r²SCAN ΔSCF predicts that interstitial H in zinc-blende GaSb [F-43m] (charge +1, atom: Sb with 1 H at 1.76 Å and 3 Ga at 2.67 Å, 1.8 Å from the defect) (remark: such values missed their lab check, which had only other elements; one k-point can split like atoms by about 0.3 eV) has an initial-state component of the antimony 3d XPS chemical shift, referenced to the defect-free host of 0.77 eV.